First-principles data

At the DFT-PBEsol level, CoPt2NiSi2 (R3m, No. 160) shows a near-Fermi-level density of states (DOS, window half-width ≈ 0.4 eV) of 0.439 states/eV per atom.
According to DFT-PBE, Ga3PAsSb (P3m1, No. 156) has a near-Fermi-level density of states (DOS, window half-width ≈ 0.4 eV) of 0.037 states/eV per atom.
According to r2SCAN+D3(BJ)-ATM, a neutral Pd-on-Hf antisite (site 2 of 2) in D024 HfPd3 (P63/mmc) (32-atom cell) has a near-Fermi-level density of states (DOS, window half-width ≈ 0.4 eV) of 0.265 states/eV per atom.
According to DFT-PBE, a substitutional Al impurity at the Si site (Al_{Si}) in TiTaSi2 (Immm, No. 71) (ε_biaxial = +1%, strain plane (010) in the ordered-cell basis, doping level 1/16) has a near-Fermi-level density of states (DOS, window half-width ≈ 0.4 eV) of 0.527 states/eV per atom.
At the DFT (r2SCAN) level, ordered Sn0.5Ge0.25Si0.25 (R3m, No. 160) shows a near-Fermi-level density of states (DOS, window half-width ≈ 0.4 eV) of 0.144 states/eV per atom.
At the DFT-PBE level, ordered Hf0.25Zr0.75Ge0.5Si1.5 (C2, No. 5) shows a near-Fermi-level density of states (DOS, window half-width ≈ 0.4 eV) of 0.328 states/eV per atom.
According to DFT (LDA), Co substituting for Ni in PtNiSi2 (Pmn21) (1 in 8) has a near-Fermi-level density of states (DOS, window half-width ≈ 0.4 eV) of 0.265 states/eV per atom.
According to DFT-PBEsol, neutral interstitial Si (Si_{i}) in NiCo3Si8 (Cmmm, No. 65) (periodic cell with 24 atoms) has a near-Fermi-level density of states (DOS, window half-width ≈ 0.4 eV) of 0.246 states/eV per atom.
According to AM05, Pt2Al3 (P-3m1, No. 164) has a near-Fermi-level density of states (DOS, window half-width ≈ 0.4 eV) of 0.189 states/eV per atom.
At the DFT (LDA) level, a substitutional Ga impurity at the Si site (Ga_{Si}) (site 2 of 2) in NbSiC2 (P3m1, No. 156) (25% Ga doping) shows a near-Fermi-level density of states (DOS, window half-width ≈ 0.4 eV) of 0.287 states/eV per atom.
According to PBE+D3(BJ), a neutral Te-on-Pt antisite in PtNiTe2 (R3m) (28-atom cell) has a near-Fermi-level density of states (DOS, window half-width ≈ 0.4 eV) of 0.506 states/eV per atom.
According to r2SCAN+rVV10, a substitutional Sb impurity at the Ta site (Sb_{Ta}) in TaSnSe4 (P-3m1, No. 164) (substituted fraction x = 1/4) has a near-Fermi-level density of states (DOS, window half-width ≈ 0.4 eV) of 0.218 states/eV per atom.